r2SCAN meta-GGA gives a (110) slab of Rb2Ni3S4 (space group Fmmm) (t_film = 7.5 Å) a γ_surf of 0.9 J m⁻². HISS gives the (10-11) surface of Pt2PdIn4 (space group R-3m) (7.2 Å film) (remark: doubtful: it includes the strain energy of another functional's geometry) a γ_surf of 0.8 J m⁻². DFT (PBEsol) gives a (100) slab of Sc2Co2Si (space group Immm) (t_film = 7.5 Å) a γ_surf of 2.0 J m⁻². r2SCAN+rVV10 predicts that the (110) surface of BeH2 (space group I-42d) (5.6 Å film) has a γ_surf of 1.0 J m⁻². PET-OMat-S (machine-learned potential) predicts that a (110) slab of SrRh2SiGe (space group P4/nmm) (t_film = 4.2 Å) has a γ_surf of 1.0 J m⁻². EAM (force field) predicts that the (100) surface of Ag8Al (space group I4/mmm) (12.8 Å film) has a γ_surf of 1.1 J m⁻². vdW-DF3-opt1 gives the (100) surface of YTaGe (space group P4/nmm) (10.0 Å film) (remark: doubtful: it includes the strain energy of another functional's geometry) a γ_surf of 2.0 J m⁻². HSE12 gives a (11-20) slab of TlCdCrCl6 (space group P312) (t_film = 6.5 Å) (remark: doubtful: it includes the strain energy of another functional's geometry) a γ_surf of 0.2 J m⁻². HSE06 hybrid DFT predicts that a (100) slab of Mg6RhAg (space group I4/mmm) (t_film = 9.1 Å) (remark: doubtful: it includes the strain energy of another functional's geometry) has a γ_surf of 0.9 J m⁻². r2SCAN meta-GGA gives a (101) slab of Ta3WMo2 (space group P4/mmm) (t_film = 6.1 Å) a γ_surf of 3.4 J m⁻². HSE06 hybrid DFT gives a (110) slab of Y2ZnAl (space group P4/mmm) (t_film = 5.0 Å) (remark: doubtful: it includes the strain energy of another functional's geometry) a γ_surf of 1.2 J m⁻². PET-OMAD-S (machine-learned potential) gives a (110) slab of ordered W0.5Mo0.5Al (space group P4mm) (t_film = 9.1 Å) a γ_surf of 2.2 J m⁻². DFT (PBEsol) gives a (11-20) slab of Sc2SbSe (space group P-6m2) (t_film = 5.9 Å) a γ_surf of 1.1 J m⁻². vdW-DF-C09 gives a (110) slab of BaScAgS2Se (space group Cmcm) (t_film = 11.5 Å) (remark: doubtful: it includes the strain energy of another functional's geometry) a γ_surf of 0.7 J m⁻². DFT-LDA gives the (100) surface of Mg2CdZnO4 (space group I-42m) (9.4 Å film) (remark: doubtful: it includes the strain energy of another functional's geometry) a γ_surf of 2.6 J m⁻². r2SCAN meta-GGA predicts that a (100) slab of Pd5Ni2 (space group I4/mmm) (t_film = 5.4 Å) (remark: doubtful: it includes the strain energy of another functional's geometry) has a γ_surf of 1.9 J m⁻².